{"compound": "C11H19NO8", "space_group": "P21", "method": "r2SCAN+rVV10", "shortest H–O distance [Å]": 0.98, "shortest C–H distance [Å]": 1.08, "shortest C–O distance [Å]": 1.22, "shortest C–N distance [Å]": 1.50}